Simulation summary

pyrite-type MgSe2; r²SCAN+rVV10; binding energy of a hydrogen-like donor 111.9 meV; orbital radius of a hydrogen-like donor 6.5 Å; static permittivity that screens a point charge 9.9
ZrB12 in #225, (211) slab; r²SCAN; surface energy 3.02 J/m²
CuIn2PSe2 in Cc; r²SCAN (remark: no self-trapped carrier was found); hole self-trapping energy 0.00 eV
OsCePN in #129; r²SCAN; share of the equilibrium shape on {001} 12.1 %
HgLi2SiO4 in #121; G0W0@r²SCAN; calculated band gap by G0W0 3.49 eV
Pd4RbCs7I24 in #42; HSEsol; volume 40.0 Å³ per atom
In4CdAs4Se in #8; HSE06; calculated least direct gap 0.51 eV
Sn2Te3O8 in Cmcm; r²SCAN; shear modulus 16 GPa; Young's modulus 41 GPa
InAu2Ca in #225, (211) slab; r²SCAN+rVV10; work function 3.69 eV
Pt2Ca3 in #148; r²SCAN; bulk modulus 52 GPa
Pt3La4Te in #194, (10-12) slab; r²SCAN+rVV10; surface energy 1.11 J/m²
SnNb2 in #136, (110) slab, slab: large; RPBE; adsorption energy of H by RPBE -0.99 eV